DFT results

Compound & Space group & Case & Theory & Remark & Result \\
\hline
Si–N bond-breaking reaction between HF2⁻ and a cluster mimicking silicon nitride (Si(NH2)2F-NHSiH3) under aqueous conditions & - & 6 further explicit waters, etchant at 1 mol/L, associative path & ωB97M-V/C-PCM//B3LYP-D4 & this method missed its lab check; the change with temperature is unreliable; probably overstates the barrier, as another protonated group would leave first; ωB97M-V's Si-N barriers are far below those from measured etch rates & per-bond log10 TST rate (rate in s⁻¹) for 1 M etchant at T = 80 °C 3.2 \\
CH3 adsorbed on TiN(100) exposing both N and Ti atoms & - & - & rev-vdW-DF2 & - & ΔE_ZPE upon adsorption 0.11 eV; Bader charge on the adsorbate (net) -0.53 e; work-function difference between the surface with and without the adsorbate, one adsorbate per 1.07 nm² 0.49 eV; wavenumber of the stiffest harmonic adsorbate mode 2974 1/cm \\
oxidation of the Si–Si bond in the silicon cluster model SiH(OH)2–SiH3 by aqueous peracetic acid & - & 3 further explicit waters, etchant at 1 mol/L, multistep oxidation & ωB97M-V/SMD//B3LYP-D4 & this method missed its lab check; in ωB97M-V/SMD it lies below a neighboring minimum, so is no barrier from that side & G_rel of the Si–O bond-forming, H-transfer transition state TS1 (25 °C, zero at separated reactants) 59.2 kJ/mol \\
clean Ru(0001) surface & - & reaction Hf(NMe2)4 → C8H23HfN4* + H* (by C-H scission; Hf(NMe2)4 = tetrakis(dimethylamido)hafnium), 1.01 nm² cell & optB88-vdW//r2SCAN+rVV10 & r2SCAN+rVV10 missed its lab check on barriers; crowded by its periodic images & activation energy from the adsorbed state 0.49 eV; ΔE‡ relative to the separated reactants -2.73 eV \\
gas-phase reaction Si(vinyl)F3 → SiHF3 + C2H2 & - & - & PBE0-D3(BJ) & not checked against measurements & ΔH_298K for the reaction 209.5 kJ/mol; entropy of reaction at 298 K and 1 bar 136 J/(mol K) \\
the reaction CH2NH* → CHNH* + H* on Ir(111) & - & - & RPBE//rev-vdW-DF2 & the saddle has no imaginary mode on a rigid slab & reaction barrier measured from the adsorbed reactant 0.71 eV; apparent activation energy relative to the gas-phase reactant -0.29 eV \\
interstitial molecular O2 in low-density amorphous InGaZnO4 (ρ = 5.24 g/cm³) & - & at a site beside a void where it rests at charge 0 as a triplet O2 molecule, with O bonded to no metal, and O bonded to no metal, Fermi level at the conduction band minimum, against O2 gas & HSE06 (relaxed in HSE06) & a learned potential made the glass; not checked against measurements, and a related check on crystals missed; without dispersion; one site in one model & E_form, charge state 0 0.31 eV; E_form, charge state -1 0.25 eV; E_form, charge state -2 0.04 eV \\
amorphous multicomponent oxide with In, Ga and Zn cations in a mole ratio of 1:1:4 & - & O atom (bonded to 2 In and 2 Zn; 3.62 Å from the defect) at interstitial H (charge -1; as a hydroxyl; nearest metals Ga at 2.5 Å, Zn at 2.6 Å, Zn at 2.6 Å, In at 2.6 Å and Zn at 2.7 Å) & HSE06 on r2SCAN geometries & such values missed their lab check; a learned potential made the glass; it may ionize in a larger cell; metals trap two of the electrons, and in HSE06 such forms are almost never as stable as charge +1 & ¹⁷O quadrupolar coupling constant C_Q 1.70 MHz \\
Hf(NMe2)4 adsorbed on a free monolayer of WSe2 & - & coverage 0.66 per nm², intact & r2SCAN+rVV10 & not checked against measurements & adsorption energy E_ads (negative = exothermic) -0.72 eV \\
atomic H adsorbed on bare RuO2(110) & - & coverage 0.85 per nm² & r2SCAN+rVV10 & this method missed its lab check; the slab's magnetism is unchecked; the slab's magnetism is probably much exaggerated & adsorption energy E_ads (negative = exothermic) -3.51 eV; Ead referenced to 0.5 H2 -1.17 eV \\
Mo(NMe2)4 adsorbed on bare β-Mo2N(001) & - & coverage 0.69 per nm², intact & r2SCAN+rVV10 & the surface is metastable, as it has a lower form & surface deformation energy 1.00 eV; adsorbate distortion energy 4.36 eV; interaction energy of the deformed adsorbate and surface -9.66 eV; nonlocal dispersion contribution to the adsorption energy -1.43 eV \\
Au & Fm-3m & Ge migration by the vacancy mechanism, path: the lowest for long-range travel, on Au's site, paired with a vacancy of Au & PBEsol & a rival form or path lies close; this method missed its lab check & lowest principal value of the elastic dipole difference, saddle point minus orientation-averaged ground state (positive = expansive) 0.5 eV; ΔP2 (ΔP1 ≤ ΔP2 ≤ ΔP3), principal values of the saddle-point elastic dipole minus the orientation-averaged ground-state dipole, positive = expansive 0.6 eV; max. principal value of the migration dipole tensor, transition state minus orientational average of the ground state (> 0 for expansion) 5.6 eV \\
monoclinic HfO2 & - & Nb_{Hf}-Va_{O} pair, on the O site with 4 Hf neighbours at a mean 2.20 Å, net spin 0 μB at charge +1 and 1 μB at charge 0 & r2SCAN & such values missed their lab check & FWHM at 0 K of the luminescence from electron capture by a centre of charge +1 0.47 eV \\
gas-phase reaction LaBr → La + Br & - & - & a collision-limit estimate on CCSD(T)//PBE0-D3(BJ) & not checked against measurements; a ground state's spin is unsure; spin-orbit coupling is treated only roughly & upper limit of log10 k∞ (k∞ in s⁻¹) at 200 °C -32.7; upper limit of log10 k∞ (k∞ in s⁻¹) at 300 °C -24.5; upper limit of log10 k∞ (k∞ in s⁻¹) at 400 °C -18.7 \\
bare C54-TiSi2(001) slab & - & reaction C5H13O2Si* → C3H7* + C2H6O2Si* at a full inhibitor layer of trimethoxy(propyl)silane (bound by Si(nPr)(OMe)3 → SiC5H13O2* + CH3O*; 1.3 per nm²), 1.57 nm² cell & transition-state theory on optB88-vdW//r2SCAN+rVV10 & r2SCAN+rVV10 missed its lab check on layers' densities and losses; the slab has a lower form & Arrhenius Ea,fwd at 250 °C 1.86 eV; log10 of the forward rate constant in s⁻¹ at 250 °C -4.7; base-10 logarithm of the per-site forward rate in s⁻¹ at 250 °C, assuming no reverse reaction -4.7 \\
a-Si3N4 surface bearing 4.3 NH2 groups and 4.3 NH groups per nm² & - & reaction N-H* + Ru(tmm)(CO)3 → N-Ru(CO)3(tmm·H)* (Ru(tmm)(CO)3 = tricarbonyl(trimethylenemethane)ruthenium) at a full inhibitor layer of acetylacetone (enol) (bound by Hacac + NH2* → C5H7O2* + NH3; 3.4 per nm²), less one molecule per cell,, 1.16 nm² cell & r2SCAN+rVV10 & not checked against measurements; its edge-sharing tetrahedra may be unusually reactive; one patch of a glass that a learned potential made; other bonds change too; the slab has a lower form & final-state energy with products adsorbed, relative to reactants at infinite separation 0.81 eV \\